At the PBEsol on HSE06 geometries level, the In_{Si}–O_{i} pair in Si-I (charge 0, spin 1/2, about Cs symmetry, nucleus: Si with 4 Si at 2.35 to 2.36 Å, 5.82 Å from the atom with the most spin) (remark: the isotropic part lacks core polarization) shows an isotropic ²⁹Si hyperfine coupling a of -13.0 MHz and an axial ²⁹Si hyperfine coupling b (A∥ = a + 2b) of -4.52 MHz.